Computed values

| Crystal | Symmetry | System | Theory | Remark | Result | observed |
|---|---|---|---|---|---|---|
| GaSe (gallium monoselenide) | C2/m | - | vdW-DF-cx | - | theoretical density 5.04 g/cm^3; energy relative to the most stable decomposition products 10 meV atom⁻¹ | GaSe (phase not stated): density 5.03 g/cm³ (298 K) |
| LaY(BO3)2 | Pmn2_1 | - | HSE06 | - | theoretical E_gap 6.49 eV | - |
| Ta3NbHg(0 0 1) surface | P4/nmm | - | r²SCAN | - | work function φ 4.42 eV | - |
| Co2TaGe | I4/mmm | (101) surface | r²SCAN | - | surface formation energy 1.95 J/m2 | - |
| TaNi | R-3m | - | r²SCAN | the magnetic order is undecided | net magnetic moment μ 0.13 μB/atom | - |
| Ag6As4O13F | Cm | (31-1) surface | r²SCAN | - | surface formation energy 0.34 J/m2 | - |
| Be2Ge2As3P | C2 | - | r²SCAN | - | atomic volume 19.2 Å3/atom | - |
| MgGaAlO4(0 0 1) surface | Imma | - | r²SCAN | - | ionization potential 8.09 eV | - |